Crystal; Symmetry; Case; Functional; Remark; Result
cubic Cd1 F6 Rb2; Fm-3m, no. 225; -; DFT-LDA; doubtful: a missing or small moment may come from starting with too little spin, or none; average DOS within approximately ±0.2 eV of the Fermi level 0.852 states/eV per atom
tetragonal Cd1 La1 Mg1 Zn2; I-4m2, no. 119; -; DFT (PBEsol); -; "average DOS within approximately ±0.2 eV of the Fermi level 0.812 states/eV per atom; elastic modulus C11 56.52 GPa; elastic modulus C12 73.84 GPa; elastic modulus C13 51.14 GPa; elastic modulus C33 90.51 GPa; elastic modulus C44 36.09 GPa"
hexagonal Pt3 Si2 Sr1; P6/mmm, no. 191; -; DFT (PBEsol); doubtful; average DOS within approximately ±0.2 eV of the Fermi level 0.489 states/eV per atom
hexagonal Al3 Rh1 Sn2 Ti3; P-62m, no. 189; lattice parameters set to Sc3RhAl3Sn2 values; PBEsol+SOC; -; "average DOS within approximately ±0.2 eV of the Fermi level 1.028 states/eV per atom; largest local magnetic moment (spin contribution) 0.349 μB; maximum on-site orbital magnetic moment (absolute value) 0.008 μB"
tetragonal Ag3 Ba1 Sc2; P4/mmm, no. 123; -; r2SCAN meta-GGA; -; "average DOS within approximately ±0.2 eV of the Fermi level 0.718 states/eV per atom; intraband plasma frequency ω_p (isotropic average) 4.064 eV; bare in-plane plasma frequency ω_p,ab 4.563 eV; intraband plasma frequency ω_p (E ∥ c) 2.811 eV; ρ_0λ averaged over transport directions 14.96 10⁻¹⁶ Ω m²; ρ_0λ within the basal plane 12.25 10⁻¹⁶ Ω m²"
orthorhombic Ag1 Au1 Ca2; Amm2, no. 38; -; HSEsol+SOC; -; "average DOS within approximately ±0.2 eV of the Fermi level 0.477 states/eV per atom; average v_F 5.916 10⁵ m/s"
tetragonal Ca1 Pt2 Sn1 Ti1; I-4m2, no. 119; -; rev-vdW-DF2; -; average DOS within approximately ±0.2 eV of the Fermi level 0.763 states/eV per atom
monoclinic Ba2 O6 Y1 Zr1; C2/m, no. 12; +1.2% equibiaxial strain in (001); GAM; -; "average DOS within approximately ±0.2 eV of the Fermi level 0.995 states/eV per atom; energy relative to the unstrained structure 2.287 meV atom⁻¹; direction-averaged in-plane stress σ_ip (positive for tension) 2.183 GPa"